Computed values

Measurements on unstrained GeMn3 (D0_22, I4/mmm) find an ordered moment of 3.4 μB (for Mn, 298 K, composition Mn3.4Ge, site I). Calculations on GeMn₃ in I4/mmm, no. 139 (+1% biaxial strain in the (100) plane, other dimensions held) with LDA (remark: not the ground state) yield a DOS near E_F (about ±0.2 eV) of 1.059 states/eV per atom, an average v_F of 2.157 10⁵ m/s, a DOS spin polarization near E_F of 6.15 % and a largest local spin magnetic moment μ_spin of 1.541 Bohr magnetons.
Calculations on GeHf in P6₃/mmc, no. 194 with rSCAN yield a DOS near E_F (about ±0.2 eV) of 0.127 states/eV per atom.
Calculations on BaGaSi in Pmmm, no. 47 with r2SCAN yield a DOS near E_F (about ±0.2 eV) of 0.408 states/eV per atom, a Drude ħω_p (rms average over x, y and z) of 3.151 eV and a direction-averaged ρλ of 25.74 10⁻¹⁶ Ω m².
Calculations on AuNb in Cmme, no. 67 with WC+SOC yield a DOS near E_F (about ±0.2 eV) of 0.647 states/eV per atom and an average v_F of 5.038 10⁵ m/s.
With r2SCAN, we obtain for FeMnPd in I4mm, no. 107 (remark: not the ground state) a DOS near E_F (about ±0.2 eV) of 0.293 states/eV per atom, an average v_F of 6.586 10⁵ m/s, a DOS spin polarization near E_F of -15.67 % and a largest local spin magnetic moment μ_spin of 3.801 Bohr magnetons.
With PBEsol, we obtain for GeSSc₂ in R-3m, no. 166 a DOS near E_F (about ±0.2 eV) of 0.340 states/eV per atom and an average v_F of 4.141 10⁵ m/s.
Calculations on B20 AlPt in P2₁3, no. 198 (+2.25% shear strain between [110] and [001]) with HSE06 yield a DOS near E_F (about ±0.2 eV) of 0.154 states/eV per atom, a strain energy of 1.915 meV per atom and a shear component of the stress tensor of 1.924 GPa.
When Co2MnSi (Fm-3m) is measured, the ordered moment is 3.6 μB (L21, for Mn). Calculations on Heusler Co₂MnSi in Fm-3m, no. 225 with r2SCAN yield a DOS near E_F (about ±0.2 eV) of 0.279 states/eV per atom, an average v_F of 5.636 10⁵ m/s, a DOS spin polarization near E_F of 99.03 % and a largest local spin magnetic moment μ_spin of 3.149 Bohr magnetons.